Calculated properties

compound; space group; system; functional; remark; result
amorphous HfO2 with 6.7 OH per nm²; -; B2H6 adsorbed, 1.19 nm² cell; rev-vdW-DF2//r2SCAN+rVV10; "not checked against measurements; one patch of a glass that a learned potential made"; energy of molecular adsorption, with negative values meaning bound -0.48 eV
the gas-phase dissociation O3 → O2 + O; -; parent molecule: ozone; r2SCAN-D4//ωB97X-D3(BJ); not checked against measurements; bond cleavage energy at 0 K 0.89 eV
amorphous InGaZnO_x (In/Ga/Zn molar ratio 1/3/6); -; "metal with a share of the trapped electrons at interstitial H (charge -1; with two electrons trapped on metals)"; HSE06 on r2SCAN geometries; "such values missed their lab check; a learned potential made the glass; some sites include a lasting rearrangement of the glass; most sites are probably less stable than at charge +1"; "absolute ⁷¹Ga C_Q (mean of 5 sites where that metal is Ga) 22.1 MHz; ⁷¹Ga QCC magnitude (C_Q), min. of 5 sites where the metal is Ga 17.8 MHz; upper end of the range of unsigned ⁷¹Ga quadrupole couplings C_Q at 5 such gallium sites 25.6 MHz; SD (1σ) of absolute ⁷¹Ga C_Q values (5 Ga sites) 3.2 MHz"
Mo(110)-(2×1) with 0.5 ML of O in threefold hollow sites; -; "surface O atom (bonded to 3 Mo, and to Ga of the adsorbate; 0.2 Å above the adsorbate-free surface's top heavy atom; one of 2 alike) beside reacted GaMe3 (split into C2H6Ga (on O) and CH3 (on Mo)), adsorbed at an areal density of 0.89/nm²"; r2SCAN ΔSCF on r2SCAN+rVV10 geometries; "its lab check passed, but had no case like this; other products may be lower"; O 1s binding energy (referenced to the Fermi level, calibrated to one measured line) 530.65 eV
interstitial H at the Σ3 (111)[1-10] symmetric tilt grain boundary in fluorite NiSi2; -; solute concentration at the boundary of 1 atom/0.88 nm²; RPBE; not checked against measurements; Rice-Wang strengthening energy per solute atom (positive = strengthening, negative = embrittling), solute in its most stable site on either fracture surface -0.47 eV
gas-phase dissociative electron attachment e⁻ + AlBr3(SMe2) → AlBr3⁻ + Me2S; -; -; B2GP-PLYP-D3(BJ)//ωB97X-D3(BJ); not checked against measurements; thermochemical threshold at 0 K -0.19 eV
H₃PO₄-induced B–O bond rupture in aqueous solution for the borosilicate glass model B(OH)F-OSi(OH)₃; -; extra explicit waters: 3, etchant: 1 M, mechanism: associative; ωB97M-V/SMD//B3LYP-D4; this method missed its lab check; "ΔE‡_elec(gas) contribution to ΔG‡ (25 °C) 51.9 kJ/mol; implicit solvation term in ΔG‡ (25 °C) -8.4 kJ/mol; ΔZPVE term in ΔG‡ (25 °C) 0.2 kJ/mol; thermal enthalpy contribution to the Gibbs free energy of activation at 25 °C -2.5 kJ/mol; entropy correction (-TΔS) to the Gibbs activation energy at 25 °C 5.6 kJ/mol"
amorphous In-Ga-Zn oxide (In:Ga:Zn = 1:1:4); -; "Zn atom (bonded to 5 O; 3.71 Å from the defect) at an O vacancy holding one H (charge -1; as H on metal; the missing O was bonded to 2 Ga and 1 Zn; nearest metals Ga at 1.8 Å, Zn at 1.9 Å, Ga at 2.7 Å, Ga at 3.1 Å and Ga at 3.4 Å)"; LAK on r2SCAN geometries; "such values missed their lab check; a learned potential made the glass; it may ionize in a larger cell; metals trap two of the electrons, and in HSE06 such forms are almost never as stable as charge +1; the sign means little, as η is near 1"; nuclear quadrupole coupling constant C_Q of ⁶⁷Zn -28.6 MHz
gaseous TiF(OH)2; -; name: fluorodihydroxotitanium; CCSD(T)//ωB97X-D3(BJ); not checked against measurements; "adiabatic ionization energy (AIE) 7.97 eV; vertical electron affinity EA_v 0.30 eV"
C; Fd-3m; substitutional Ni atom, most favourable atomic arrangement for each defect charge; hybrid DFT (HSE06); -; "defect relaxation volume in charge state -1 at EF = E_VBM 8.8 Å³; V_rel (q = -1, EF = CBM) 8.0 Å³; strain derivative of the defect formation energy, dE_f/dε, for biaxial tension in the (001) plane, q = -1, EF at the VBM -457 meV/%; strain sensitivity of the charged-state formation energy at the VBM, q = -1, uniaxial tensile stress along [110], signed per unit tensile strain -226 meV/%"
a 3-layer stack of MoSe2 in AbA CaC AcA stacking; -; sites lettered from the bottom, anions in capitals; r2SCAN+rVV10; not checked against measurements; "CBM weight on layer 2 from the bottom 52 %; CBM weight on layer 3 from the bottom 31 %"
organosilicate glass (SiCOH) with one methyl group to each Si (modelled as Si22C22O33H66); -; one HF molecule, at one cell's bottleneck, centred 1.32 Å from the nearest atom of the undisturbed glass, closest contact H to O 1.54 Å; transition-state theory on r2SCAN+rVV10; "not checked against measurements; the glass is a bond-switching model; may hold only below about 10^3 Pa; a lower path may be missing; uncertain by an order of magnitude or more; a real film may be far more permeable"; log₁₀ gas permeability in mol·m/(m²·s·Pa), that cell, dilute limit, 25 °C -12.9
surface of amorphous InGaZnO₄, initially clean, with HBr adsorbed at an areal density of 0.9 nm⁻²; -; cell area 1.16 nm²; HSE06//r2SCAN+rVV10; one patch of a glass that a learned potential made; "VBM of the upper half of the slab vs. vacuum -7.81 eV; LUMO level of the upper half of the slab relative to vacuum -4.89 eV"
CuI + HCl → CuHClI (gas phase, oxidative addition); -; -; PW6B95-D3(BJ)//ωB97X-D3(BJ); "the same calculation in ωB97M-V missed its lab check on transition metals' reaction enthalpies; a species has a lower, rearranged form; the path may end in a higher isomer of the product; a species is a high-lying triplet, not what would really form"; enthalpy of reaction at 298 K 142.5 kJ/mol
bare W(110); -; "reaction Mo(NtBu)2(NMe2)2 → C12H29MoN4* + H* (by C-H scission; Mo(NtBu)2(NMe2)2 = bis(tert-butylimido)bis(dimethylamido)molybdenum), 1.48 nm² cell, gas at 10 Pa"; transition-state theory on rev-vdW-DF2//r2SCAN+rVV10; "this method missed its lab check on sticking probabilities; with estimated vibrations"; "Arrhenius activation energy at 250 °C, relative to the adsorbed state 0.27 eV; base-10 logarithm of the unimolecular rate constant from the adsorbed state in s⁻¹ at 250 °C 10.6; common logarithm of the rate coefficient for the reverse process (per second) at 250 °C 0.5; log10 of the reaction probability at 250 °C 0.0"
GeS₂ (amorphous); -; reaction Ge-S + HF → Ge-F + H-S of one molecule with one Ge-S bond, lowest among the bonds of this kind examined; PBE0-D3(BJ) on r2SCAN+rVV10 geometries; "barely checked against measurements; a learned potential made the glass; probably about 0.2 eV too low, to judge by coupled cluster on molecules; the molecule may have easier ways to react; includes a lasting rearrangement of the glass; a higher saddle may lie on the way"; ΔE‡ (relative to the separated gas molecule and glass) 0.09 eV